{"formula": "silicon carbodiimide nitride", "sg": "No. 41", "case": "Er replacing C", "xc": "DFT-r2SCAN", "remark": "this charge state isn't settled", "shortest Er–N separation, defect charge -3 [angstrom]": 2.05, "magnitude of the Er displacement from its lattice site for defect charge -3 [angstrom]": 1.82, "shortest Er–N separation, defect charge -4 [angstrom]": 2.05, "magnitude of the Er displacement from its lattice site for defect charge -4 [angstrom]": 1.90}